DFT results

[HSE06 ΔSCF on r²SCAN+rVV10 geometries] β-Si3N4(0001) termination carrying 6.0 NH2 + 6.0 NH per nm², C atom (in a molecule with no bond to the surface; bonded to 3 C and Ru; one of 3 alike) of intact adsorbed (2,4-dimethylpentadienyl)(ethylcyclopentadienyl)ruthenium, at a coverage of 0.67/nm² (remark: its lab check passed, but had no case like this): binding energy Eb of the carbon 1s level with respect to the vacuum level of the surface without adsorbates (calibrated to one measured line) = 289.76 eV
[HSE06 on r²SCAN geometries] In-Ga-O in the amorphous phase (In:Ga at. ratio 1:1), O atom (bonded to 1 In and 3 Ga; to 3 Ga without the defect; 3.34 Å from the defect) at an O vacancy with one H 3.3 Å away (charge -1; as H on metal; the missing O was bonded to 1 In and 2 Ga; the metals nearest to the vacant site are In at 1.5 Å, Ga at 1.7 Å, Ga at 2.7 Å, Ga at 3.5 Å and In at 3.7 Å) (remark: such values missed their lab check; a learned potential made the glass; metals trap two of the electrons, and in HSE06 such forms are almost never as stable as charge +1): C_Q(¹⁷O) = 2.09 MHz